First-principles data

At the HISS level, Ni4CuPt2Rh in I4/mmm, #139 shows a net magnetization of 0.6 Bohr magnetons per atom.
According to LDA, ScY4As5 (001) in I4/m, #87 (8.5-Å-thick slab) has a near-Fermi-level density of states (DOS, window half-width ≈ 0.2 eV) of 0.108 states/eV per atom.
At the rev-vdW-DF2 level, InPtMg (100) in I4mm, #107 (5.2-Å-thick slab) shows a work function φ of 4.3 eV.
At the rSCAN level, ordered K0.5Na0.5Ta0.5Nb0.5O3 in Pmmm, #47 shows an effective mass of electrons of 0.42 m₀.